| formula | case | method | closest-contact distance between adsorbate F and surface Ti atoms not bonded to each other [Å] | maximum change in S–F bond length upon adsorption [Å] |
|---|---|---|---|---|
| SF6 on fluorinated anatase-phase TiO2(101) with terminal and bridging F densities of 5.2 and 5.2 nm⁻² | associative (non-dissociative) adsorption at 0.86 nm⁻² | r²SCAN+rVV10 | 3.58 | 0.009 |